DFT results

At the hybrid DFT (HSE06) level, Ca3LaSe4 (Cmmm) (remark: doubtful: it includes the strain energy of another functional's geometry) shows a formation energy of -2.17 eV per atom.

At the DFT (LDA) level, C32H26P2O4 (P-1) shows a calculated smallest direct gap of 1.181 eV.

At the SOGGA11 level, Mg2AgAlS4 (Aem2) (remark: doubtful) shows a hole mass (harmonic mean over directions) of 1.294 m_e.

At the GFN1-xTB (tight binding) level, W3PtS6Se2 (P3m1) shows a volume of 16.5 Å³ per atom.